First-principles data

1. Be12Pd (I4/mmm), Ag substituting for Pd, 1 in 4: r²SCAN lattice constant a 7.280 angstrom, cell length c 4.197 angstrom, ⟨d⟩ from the doped site to its 20 NNs 2.708 angstrom, change in average atomic volume 1.038 %
2. KICl2 (potassium iododichloride) (No. 166), I_i[0], relative to the pure elements, supercell of 28 atoms: r²SCAN formation energy E_f 0.59 eV
3. Ca2HfIr3 (No. 194), Hf_Ir[0], supercell size: 36 atoms: r²SCAN mean outward relaxation of the nearest neighbours around the defect 0.044 angstrom, maximum host-atom displacement 0.226 angstrom
4. CoCuIn2 (No. 191), Cd_In (next to 6 Cu), on 1 of 18 sublattice sites: GGA-PBEsol DOS near EF (about ±0.4 eV) 0.716 states/eV per atom, spin polarisation in the vicinity of the Fermi level -49.92 %, maximum atom-resolved spin moment 1.044 μB
5. AlInS2 (No. 5): HSEsol calculated band gap Eg 1.84 eV
6. ScPt2Zn2Ga2 (R-3m), (0001) surface, 13.8 Å film: r2SCAN-L DOS near EF (about ±0.2 eV) 0.498 states/eV per atom
7. Pt2NiCuAl6 (P3m1), Zn substituting for Al (next to 3 Cu and 3 Pt), 1 in 24: optB88-vdW (remark: doubtful: it includes the strain energy of another functional's geometry) substitutional energy 0.47 eV
8. (100) GaIn2P2Sb surface (No. 119), 4.2 Å thick film: HISS calculated minimum direct band gap 1.436 eV
9. Si3Ge (Fmm2): r²SCAN atomic volume 21.8 Å3/atom
10. Y2ScGa6 (P6/mmm): MACE-MPA-0 (machine-learned potential) (remark: without LO-TO splitting) ω_max(Γ) 269 cm^-1
11. C4HgN4S4Zn (No. 1), P_S, on 1 of 8 sublattice sites: GGA-PBEsol (remark: doubtful: it relaxed to a cell whose proportions differ from the given one's by over 8%) substitutional energy 1.61 eV
12. CSi3Sn (No. 8): r²SCAN DOS near EF (about ±0.4 eV) 0.145 states/eV per atom